Simulation summary

| crystal | symmetry | method | electronic density of states at the Fermi level N(EF) [per eV per atom] |
|---|---|---|---|
| MgNbRh2 | Fm-3m | r²SCAN | 0.77 |